Q: What does hybrid DFT (HSE06) give for a complex of calcium substituting for yttrium and calcium substituting for yttrium in cubic yttrium oxide (Ia-3) (charge -1, spin 1/2, on the Y site with 6 O at a mean 2.28 Å and the Y site with 6 O at a mean 2.28 Å, about C1 symmetry, nucleus: Y with 6 O at 2.25 to 2.29 Å, 2.29 Å from the atom with the most spin) (remark: this charge is never the stable one; the isotropic part lacks core polarization)?
A: The isotropic HFCC of ⁸⁹Y is 7.69 MHz and the anisotropic ⁸⁹Y hyperfine parameter b (A∥ = a + 2b) is -0.17 MHz.